La<sub>3</sub>Pd<sub>2</sub>Sn<sub>4</sub> in C2/m was studied in r2SCAN+SOC, where its computed band gap equals 0.00 eV.
Within OFR2, a neutral Ag<sub>Au</sub> center (site 4 of 4) in Ag<sub>4</sub>Au<sub>7</sub>Pd in P-1 (periodic cell with 24 atoms) is found to have a density of states within about 0.4 eV of the Fermi level of 0.277 states/eV per atom.
Within GGA-PBEsol, PbSn5Se5S in Cm is found to have a volume of 26.2 Å³ per atom.
The (001) surface of Ir<sub>2</sub>NiO<sub>6</sub> in P4<sub>2</sub>/mnm (t<sub>film</sub> = 13.9 Å) was studied in PET-OMat-S (machine-learned potential), where its surface energy equals 2.04 J/m².
The (100) surface of Al<sub>3</sub>Ga<sub>2</sub>Mg<sub>2</sub> in C2/m (t<sub>film</sub> = 14.2 Å) was studied in mBEEF, where its work function equals 4.16 eV.
Within r2SCAN+SOC, the (110) surface of AsLa<sub>2</sub>Se in P4/mmm (t<sub>film</sub> = 9.1 Å) (remark: doubtful) is found to have a work function of 2.71 eV.
Within MACE-MPA-0 (machine-learned potential), monoclinic In8AlGaP4Sb6 in C2 is found to have a bulk modulus of 51 GPa.
Within r2SCAN meta-GGA, a neutral Ir-on-Pt antisite (next to 8 Al and 4 Ir) in IrPt2Al3 in I4/mmm (24-atom cell, from the pure elements) is found to have a defect formation energy of 0.02 eV.
A (001)-oriented film of GeMnY (roughly 14 angstroms thick, using the ordered phase's crystallographic axes) was studied in HSE06 hybrid DFT, where its density of states within about 0.2 eV of the Fermi level equals 0.251 states/eV per atom, its spin polarisation near the Fermi level equals -44.14 % and its largest spin moment on one atom equals 3.897 μB.
Within HSE06 hybrid DFT, the (11-20) surface of corundum-type V2O3 in R-3c (7.2 Å film) (remark: doubtful: the result may owe much to the strain of another method's geometry) is found to have a computed band gap of 1.00 eV. As measured, bulk V2O3 (phase not stated) has a band gap of 0.6 eV (approximate, insulating phase below about 150 K).
A Ta<sub>Nb</sub> center in Cr<sub>3</sub>FeNb<sub>2</sub> in R-3m (1 of 8 replaced) was studied in SOGGA (remark: doubtful: it includes the strain energy of another functional's geometry), where its substitution energy equals -0.23 eV.
The (001) surface of AuCo<sub>8</sub> in I4/mmm (t<sub>film</sub> = 7.1 Å) was studied in GGA-PBEsol, where its mean distance to the nearest neighbour equals 2.353 Å, its distance between the film's outermost nuclei equals 5.643 Å and its shortest distance between two atoms equals 2.305 Å.